DFT results

We ran PBE0-D3(BJ)//ωB97X-D3(BJ) on the gas-phase dissociative electron attachment e⁻ + C2H5I → C2H5⁻ + I (parent molecule: iodoethane) (remark: not checked against measurements) and found that its thermochemical threshold energy at 0 K is 2.71 eV.

We ran B2GP-PLYP-D3(BJ)//ωB97X-D3(BJ) on the gas-phase ion-pair formation e⁻ + (CF3)2C=CH2 → (CF3)2CCH⁺ + H⁻ + e⁻ (parent molecule: hexafluoroisobutene) (remark: not checked against measurements) and found that its thermochemical threshold energy at 0 K is 14.02 eV.

We ran ωB97M-V//ωB97X-D3(BJ) on the gas-phase DEA channel Mo(CO)₂(NO) + e⁻ → Mo(CO)(NO)⁻ + CO (remark: not checked against measurements; spin-contaminated) and found that its thermochemical threshold energy at 0 K is 0.32 eV.

When the gas-phase dissociative ionization e⁻ + MoEtCl → MoEt + Cl⁺ + 2 e⁻ is calculated with r2SCAN-D4//ωB97X-D3(BJ) (remark: not checked against measurements), the thermochemical threshold energy at 0 K is 17.43 eV.

We ran ωB97M-V//ωB97X-D3(BJ) on the formation of the C₂HF₃⁺/F⁻ ion pair in electron collisions with free CHF₂CF₂ molecules (parent molecule: 1,1,2,2-tetrafluoroethyl radical) (remark: not checked against measurements) and found that its thermochemical threshold energy at 0 K is 9.02 eV.

We ran CCSD(T)//ωB97X-D3(BJ) on the gas-phase dissociative electron attachment e⁻ + AlF(NH2) → AlF + NH2⁻ (remark: not checked against measurements) and found that its thermochemical threshold energy at 0 K is 1.61 eV.

When the reaction C₂F₃Cl(g) + e⁻ → CFCl(g) + CF₂⁺(g) + 2e⁻ (parent molecule: chlorotrifluoroethylene) is calculated with B2GP-PLYP-D3(BJ)//ωB97X-D3(BJ) (remark: this method's mean absolute error is over its lab check's limit), the thermochemical threshold energy at 0 K is 14.86 eV.

We ran B2GP-PLYP-D3(BJ)//ωB97X-D3(BJ) on the formation of the MoOClI⁺/O⁻ ion pair in electron collisions with free MoO₂ClI molecules (remark: not checked against measurements) and found that its thermochemical threshold energy at 0 K is 13.65 eV.

When the gas-phase dissociative ionization e⁻ + HfF4(thf) → HfF3(thf) + F⁺ + 2 e⁻ (thf: tetrahydrofuran) is calculated with PBE0-D3(BJ)//ωB97X-D3(BJ) (remark: not checked against measurements), the thermochemical threshold energy at 0 K is 24.27 eV.

We ran ωB97M-V//ωB97X-D3(BJ) on the gas-phase dissociative ionization e⁻ + GeMe3(iPr) → GeMe3 + iPr⁺ + 2 e⁻ (remark: not checked against measurements) and found that its thermochemical threshold energy at 0 K is 10.38 eV.

We ran ωB97M-V//ωB97X-D3(BJ) on the gas-phase dissociative electron attachment e⁻ + Hf(iPr)(OMe)3 → Hf(OMe)3 + iPr⁻ (remark: not checked against measurements) and found that its thermochemical threshold energy at 0 K is 3.29 eV.

We ran r2SCAN-D4//ωB97X-D3(BJ) on the gas-phase DEA channel VO(NH₂)₃ + e⁻ → VO(NH₂)₂⁻ + NH₂ (remark: not checked against measurements) and found that its thermochemical threshold energy at 0 K is 2.63 eV.

When the gas-phase dissociative electron attachment e⁻ + FeCp(SiH3)(CO) → Fe(SiH3)(CO) + Cp⁻ is calculated with r2SCAN-D4//ωB97X-D3(BJ) (remark: not checked against measurements), the thermochemical threshold energy at 0 K is 1.79 eV.

We ran PBE0-D3(BJ)//ωB97X-D3(BJ) on the gas-phase dissociative electron attachment e⁻ + SnCl3(NEtMe) → SnCl3⁻ + NEtMe (remark: not checked against measurements) and found that its thermochemical threshold energy at 0 K is -1.65 eV.

When the gas-phase dissociative electron attachment e⁻ + SeMe(NHMe) → SeMe + NHMe⁻ is calculated with ωB97M-V//ωB97X-D3(BJ) (remark: not checked against measurements), the thermochemical threshold energy at 0 K is 1.79 eV.

When the gas-phase dissociative ionization e⁻ + ZrF4(PMe3) → ZrF4⁺ + PMe3 + 2 e⁻ is calculated with r2SCAN-D4//ωB97X-D3(BJ) (remark: not checked against measurements), the thermochemical threshold energy at 0 K is 14.32 eV.